We ran r²SCAN+rVV10 on a neutral Al atom on In's site in clean InAs(111)B-2×2 (1.92 nm² cell) and found that its average Al–host bond length for Al in the second atomic layer is 2.45 Å, its mean Al-host bond length, fourth atomic layer is 2.48 Å and its mean distance from aluminum in the sixth atomic layer to its bonded host neighbours is 2.47 Å.